DFT results

Compound	Space group	Case	experiment	Theory	Remark	Result
ordered Ta0.5Nb0.5W3	P4/mmm, #123	-	-	PET-OMat-S (machine-learned potential)	-	bulk modulus 266 GPa
Co1 Pt1 Si2 Ti2	R3m, #160	-	-	PBEsol+SOC	-	density of states within about 0.2 eV of the Fermi level 0.633 states/eV per atom
Ga1 U1 Zn1	P6_3/mmc, #194	-	-	DFT-PBEsol	-	transverse speed of sound in a polycrystal 2.394 km/s; elastic Debye temperature 303.8 K
Hf5 Mg1	P-62m, #189	-	-	DFT (LDA)	-	density of states within about 0.2 eV of the Fermi level 0.922 states/eV per atom
Cl6 Ga1 Lu1	C2, #5	-	-	PET-MAD-S 1.6+D3(BJ) (machine-learned potential)	-	shear modulus (Hill average) 9.53 GPa; Young's modulus (Hill average) 24.03 GPa; Poisson's ratio (Hill average) 0.260
Pt3Mn4	R3	-	-	DFT-PBEsol	not the ground state	elastic constant C13 82.29 GPa; elastic constant C33 255.1 GPa; elastic constant C44 56.43 GPa; largest spin moment on one atom 3.543 μB; Poisson's ratio (Hill average) 0.317; longitudinal speed of sound in a polycrystal 4.155 km/s
VCrCo6	P-6m2	-	-	DFT-r2SCAN	-	energy of formation 0.14 eV/atom
Ag1 Al3 Cu3	I4mm, #107	-	-	MACE-MPA-0 (machine-learned potential)	-	elastic constant C11 85.74 GPa; elastic constant C12 104.5 GPa; elastic constant C13 98.45 GPa; elastic constant C33 155.5 GPa; elastic constant C44 67.94 GPa
F6 Li2 Sn1	P321, #150	-	-	PET-MAD-S 1.6 (machine-learned potential)	-	volume 11.2 Å³/atom
O6 Ta2 Zn1	C2, #5	-	-	DFT-PBEsol	doubtful	hole mass (harmonic mean over directions) 1.917 m_e
Al6 Co1 Cr4 Fe1	Amm2, #38	-	-	DFT-PBEsol	not the ground state	volume 12.8 Å³/atom
Ca1 In1 S1 Se1	R3m, #160	-	-	DFT-r2SCAN	-	energy of formation -1.32 eV/atom
Cu1 F6 Pb1	P-31c, #163	-	-	SevenNet-0 (machine-learned potential)	-	shear modulus (Hill average) 18.19 GPa; Young's modulus (Hill average) 43.56 GPa; elastic constant C11 36.88 GPa; elastic constant C12 7.94 GPa; elastic constant C13 18.33 GPa; elastic constant C33 69.77 GPa
C6H2Br2N2O	P2_12_12_1, #19	-	-	HSE12s	-	mean electron mass 3.44 m_e
Co1 Fe3 Mn1 Ni1	P4mm, #99	(001) in-plane biaxial strain of -1.6%	-	PET-OMat-S (machine-learned potential)	-	energy relative to the unstrained cell 1.769 meV/atom; mean in-plane stress, positive in tension -1.461 GPa
Bi1 Cd2 Cs4 Mg2 Sb3	Fmm2, #42	under 1.5 GPa pressure	-	MACE-MPA-0 (machine-learned potential)	-	volume 35.9 Å³/atom
As1 Li1 S1 Se1	Cm, #8	-	-	DFT (LDA)	-	calculated smallest direct gap 0.488 eV
SrS	Pm-3m	at 3 GPa	-	AM05	-	mean electron mass 0.32 m_e
Ag3 B1 Ga2 O12 Zn6	I222, #23	(010) in-plane biaxial strain of +1.5%	-	CHGNet 0.3.0 (machine-learned potential)	-	volume 12.4 Å³/atom
In3 S6 Sc1	R-3, #148	(10-10) in-plane biaxial strain of -0.5%	-	DFT-r2SCAN	-	lattice constant a 6.587 Å; lattice constant c 35.16 Å; density 4.410 g/cm³; mean distance to the nearest neighbour 2.556 Å; shortest distance from Sc to its first shell of neighbours 2.559 Å; longest distance from Sc to its first shell of neighbours 2.616 Å
B1 Ga1 In3 Sb5	R3m, #160	uniaxial strain ∥ [0001]: -3%, transverse dimensions constant	-	DFT-r2SCAN	-	mean distance to the nearest neighbour 2.605 Å; shortest distance from In to its first shell of neighbours 2.742 Å; longest distance from In to its first shell of neighbours 2.773 Å
Ca1 Cu1 Fe1 Ge2	I-4m2, #119	(001) in-plane biaxial strain of +1.2%	-	optB88-vdW	not the ground state	density of states within about 0.2 eV of the Fermi level 0.691 states/eV per atom; spin polarisation near the Fermi level -28.71 %; largest spin moment on one atom 1.942 μB
tetragonal Zn3P2	-	(001) in-plane biaxial strain of -3%	unstrained Zn3P2 (P42/nmc): density 4.55 g/cm³ (288 to 298 K); unstrained Zn3P2 (tetragonal, P42/nmc): a = 8.1, c = 11.45 Å	DFT-HSE06	-	lattice constant a 7.846 Å; lattice constant c 11.73 Å; density 4.748 g/cm³; mean distance to the nearest neighbour 2.345 Å; shortest distance from P to its first shell of neighbours 2.312 Å; longest distance from P to its first shell of neighbours 2.563 Å
In2Ga3P4Sb	Cm	-1.2% uniaxial strain along [010]	-	PET-OMat-S (machine-learned potential)	-	volume 24.4 Å³/atom
Ge1 Hg1 Li2 S2 Se2	Fmm2, #42	(001) in-plane biaxial strain of +2%, no out-of-plane cell relaxation	-	DFT-PBEsol	doubtful	hole mass (harmonic mean over directions) 0.507 m_e
Cs3 H1 O4 S1	P-43m, #215	-	-	DFT-HSE06	-	calculated band gap 3.82 eV
Co2Sn3	R-3c	-	-	DFT-r2SCAN	-	volume 19.2 Å³/atom
Be8 Hf1 Sc3	Fmmm, #69	-	-	DFT-r2SCAN	-	energy of formation -0.09 eV/atom
Lu1 O4 Ta1	Cmc2_1, #36	ε_[001] = +1%, uniaxial	unstrained Lu1 O4 Ta1 (phase not stated): density 9.75 g/cm³	DFT-r2SCAN	-	lattice constant a 3.812 Å; lattice constant b 15.28 Å; lattice constant c 5.414 Å; density 8.847 g/cm³; mean distance to the nearest neighbour 1.996 Å; shortest distance from Ta to its first shell of neighbours 1.862 Å
wurtzite GaAs	P6_3mc, #186	-	GaAs (zincblende, F-43m): band gap 1.43 eV	TPSSh	-	calculated band gap 1.18 eV
TiV5Cr2	I4/mmm	-	-	SevenNet-l3i5 (machine-learned potential)	-	bulk modulus 193 GPa
C6 Cs2 Li1 N6 Os1	Fm-3m, #225	-	-	HSE12	doubtful: the run may have ended in a false, metastable or unconverged electronic or spin state	largest spin moment on one atom 0.744 μB